{"formula": "α-cristobalite SiO2(101) with 4.9 single silanols per nm²", "case": "band of the bend of OH bonded to Si (the lower in wavenumber of 2 such; one mode per cell) at the reacting site after the step O-HfCl3* + NH3 → O-HfCl2(NH2)* + HCl (earlier: HfCl4 binds at O-H and loses Cl as HCl), 1.6 nm² cell", "xc": "rev-vdW-DF2", "remark": "not checked against measurements; the product may have lower forms", "infrared intensity I⊥ (per cell, field perpendicular to the surface plane) [km/mol]": 97}